Computed values

Calculations on InB3N2P2 (Pmm2, orthorhombic) (+3% biaxial strain in the (010) plane) with r2SCAN+rVV10 yield a longest N–X distance (X = first-shell neighbor) of 1.745 Å and a relative change in the (010) interplanar spacing of -0.650 %.

Calculations on Nb2Sr3O8 (R-3m, rhombohedral) with HSE06@PBE yield a calculated lowest direct bandgap of 5.875 eV.

Calculations on CuTi4Al5 (P4/mmm) (+0.75% shear strain between [001] and [110]) with r2SCAN+D3(BJ)-ATM yield an electronic DOS in a window of about ±0.2 eV centered on the Fermi energy of 0.648 states/eV per atom, an energy relative to the unstrained structure of 0.344 meV atom⁻¹ and a shearing stress of 0.963 GPa.

With HSE06+D3(BJ), we obtain for VS2H (R3m, rhombohedral) a calculated lowest direct bandgap of 2.774 eV, a harmonic mean of the directional hole effective masses of 2.174 mₑ, a polycrystalline shear modulus in the Voigt-Reuss-Hill approximation of 50.73 GPa, an isotropic Young's modulus in the Voigt–Reuss–Hill (VRH) scheme of 124.0 GPa, an elastic stiffness c11 of 267.1 GPa and an elastic stiffness c12 of 81.02 GPa.

Calculations on Pd4MnSc5 (P4/mmm, tetragonal) (spins alternating (001) planes) with GGA-PBEsol yield an electronic DOS in a window of about ±0.4 eV centered on the Fermi energy of 0.810 states/eV per atom.

With GGA-PBEsol, we obtain for InRhNbLi (F-43m, cubic) an elastic stiffness c44 of 94.35 GPa, a Poisson's ratio νH in the Hill approximation of 0.298, an isotropic aggregate VP of 5.380 km/s, a S-wave velocity of the polycrystalline material of 2.886 km/s and a Debye temperature from elastic constants of 385.5 K.

Measurements on MnB2 (P6/mmm) find a band gap of 0 eV (a metal, no gap). With MS-PBEl, we obtain for AlB2-type MnB2 (P6/mmm) (remark: not the ground state) a calculated bandgap energy of 0.00 eV.

In the lab, unstrained CdTe (F-43m) shows a band gap of 1.56 eV (bulk). Calculations on CdTe (P42/mnm, tetragonal) (+1.12% shear strain between [001] and [110]) with DD-RSH-CAM yield a calculated lowest direct bandgap of 1.690 eV.

Calculations on GaV2C (P63/mmc, hexagonal) (+2.4% biaxial strain in the (10-10) plane, other dimensions held) with HSEsol yield an electronic DOS in a window of about ±0.2 eV centered on the Fermi energy of 0.418 states/eV per atom, an energy relative to the unstrained structure of 19.79 meV atom⁻¹ and a half-trace of the in-plane stress tensor (compression negative) of 10.92 GPa.

With MACE-MPA-0 (machine-learned potential), we obtain for Fe3As2O8 (P-1, triclinic) (remark: without LO-TO splitting) a highest phonon wavenumber at q = 0 (without LO–TO splitting) of 802 cm⁻¹.

Calculations on fergusonite NbLuO4 with HSE yield an average volume per atom of 11.9 Å^3/atom.

With MACE-MPA-0 (machine-learned potential), we obtain for SnMn (C2/m, monoclinic) an average volume per atom of 18.7 Å^3/atom.

With BEEF-vdW, we obtain for TaRu2CrN4 (R3m) an average volume per atom of 10.3 Å^3/atom.

With HSE, we obtain for Ru3Mo3Ni2 (P4mm) a calculated bandgap energy of 0.00 eV.

With rev-vdW-DF2, we obtain for Ce2GeCl2 (P-3m1, trigonal) an average volume per atom of 27.9 Å^3/atom.

With GGA-PBEsol, we obtain for GaIr3 (Fm-3m, cubic) an average volume per atom of 14.4 Å^3/atom.

With vdW-DF2, we obtain for GaPt2Hg2 (C2/c, monoclinic) an electronic DOS in a window of about ±0.2 eV centered on the Fermi energy of 0.323 states/eV per atom.

In the lab, unstrained Gd2O3 (C, Ia-3) shows a refractive index of 1.977 (at 589 nm). With HSE06+BSE, we obtain for A-Gd2O3 (+1% biaxial strain in the (10-10) plane) (remark: doubtful: the k-points may have missed a band edge, or a crossing of bands) an EX (lowest bright state) of 5.279 eV and a refractive index at λ = 589 nm from the Bethe–Salpeter equation of 2.093.

Calculations on Pt7Co (Fm-3m, cubic) with DFT-LDA yield an average volume per atom of 14.3 Å^3/atom.

Calculations on TaMo8 (I4/mmm) (at 6 GPa) with r²SCAN yield a lattice parameter a of 9.438 Å, a c of 3.148 Å, a crystal density of 11.23 g/cc, an average nearest-neighbor distance of 2.702 Å, a distance from molybdenum to the closest atom in its first coordination shell of 2.677 Å and a longest Mo–X distance (X = first-shell neighbor) of 2.749 Å.

Calculations on Rh3Mn2Sb (P-3m1, trigonal) (+1.5% biaxial strain in the (0001) plane) with AM05 yield a total magnetic moment per atom of 1.57 Bohr magnetons per atom.

Calculations on PtAgB2F8 (P-3m1) with SevenNet-l3i5 (machine-learned potential) yield an average volume per atom of 14.4 Å^3/atom.

Calculations on Cu4Cd2SiGeS8 (Amm2) (on the lattice of Cu4Zn2SiGeS8) with HSE12s yield a calculated lowest direct bandgap of 2.453 eV.

With MACE-MPA-0 (machine-learned potential), we obtain for ZrPb2O4 (I4/mmm, tetragonal) (at 12 GPa) an average volume per atom of 15.0 Å^3/atom.

With GGA-PBEsol, we obtain for Ti2GaCuO6 (R3, rhombohedral) a calculated bandgap energy of 1.00 eV.

With HLE16, we obtain for C4H6AuF6N2P (Pa-3) (remark: doubtful) an electron effective mass of 3.06 mₑ.

With GGA-PBEsol, we obtain for K2NiF4-type Ca2GeO4 (+0.75% biaxial strain in the (100) plane) a strong optical absorption onset E_onset at 10 μm⁻¹ of 4.614 eV, a reflectivity at 589 nm of 12.35 %, an optical constant n at 589 nm of 2.083, an imaginary part of the refractive index at 589 nm of 0.000, an optical constant n at 193 nm of 2.435 and an imaginary part of the refractive index at 193 nm of 0.985.

With r²SCAN, we obtain for MoNb3C4 (I4/mmm, tetragonal) a ΔHf of -0.49 eV per atom.

Calculations on C2H7N3O2 (P-1, triclinic) with DFT-LDA yield a harmonic mean of the directional hole effective masses of 3.694 mₑ.

Calculations on AgSbO2 (R-3m) with MS0 yield a ΔHf of -0.29 eV per atom.

With PET-OMAD-S (machine-learned potential), we obtain for TaLiS3 (Pnma, orthorhombic) (+1% biaxial strain in the (010) plane) an energy relative to the unstrained structure of 0.951 meV atom⁻¹ and a half-trace of the in-plane stress tensor (compression negative) of 0.900 GPa.

With MACE-MPA-0 (machine-learned potential), we obtain for HfSnGe2O8 (C2/m) an average volume per atom of 11.2 Å^3/atom.